Formula & Method & Segregation energy normalized by the number of defects [eV] & Excess volume per unit area [Å] \\
\hline
Σ3 (111) twin boundary in iridium with silicon replacing the host atom at the crowded site & r²SCAN & -0.53 & 1.71 \\